At the rev-vdW-DF2 level, the elementary step CH3CH2OH* + Br* → CH3CH2O* + HBr* on W(110) (remark: not checked against measurements) shows a reaction energy (each species adsorbed separately) of 0.98 eV.